DFT results

GGA-PBEsol gives Al2Li2S3Se in Amm2 (ordered, space group P1, 50% unlike pairs) (remark: doubtful: it relaxed to a cell whose proportions differ from the given one's by over 8%) a hole effective mass (harmonic mean over directions) of 1.383 m_0 and an energy relative to the ordered C2 structure of 125.9 meV atom⁻¹.
r²SCAN predicts that As4CrFe2Mo in Pm has a total magnetic moment per atom of 0.9 μB/atom.
GGA-PBEsol predicts that silver indium diselenide in P42/m (remark: doubtful: it relaxed to a cell whose proportions differ from the given one's by over 8%) has a heat of formation of -0.3 eV/atom. Experiment gives AgInSe2 (I-42d) a formation enthalpy of -241.8 kJ/mol.
HSE gives B2Ru3Y in P6/mmm (fixed URu3B2 cell) a density of states within about 0.2 eV of the Fermi energy of 0.496 states/eV per atom.
PET-MAD-S 1.6 (machine-learned potential) predicts that CdS3SeZn3 in Amm2 (remark: without LO-TO splitting) has a maximum zone-center phonon frequency (no LO-TO splitting) of 313 cm-1.
Stillinger-Weber (force field) predicts that Cd3S6Te2Zn5 in P3m1 has a bulk modulus B of 86 GPa.
r²SCAN predicts that Mo5Ti3 in P4/mmm (ε_biax = -1.2% in the (110) plane) has a computed bandgap of 0.0 eV.
GGA-PBEsol gives Ga3NP2 in P3m1 an arithmetic mean of the Voigt and Reuss shear moduli of 52.49 GPa, a Young's modulus (Voigt–Reuss–Hill average) of 133.8 GPa, a single-crystal elastic constant C11 of 166.5 GPa, a single-crystal elastic constant C12 of 65.70 GPa, a single-crystal elastic constant C13 of 53.21 GPa and a single-crystal elastic constant C33 of 215.8 GPa.